Computed values

CaF2 (Fm-3m), O on F's site next to interstitial F, charge 0, C3v symmetry by RPBE at r2SCAN's lattice (remark: the ground state's spin is unsure; the defect has a further local mode, which wasn't calculated) => oxygen–fluorine bond distance in the defect center 1.494 angstrom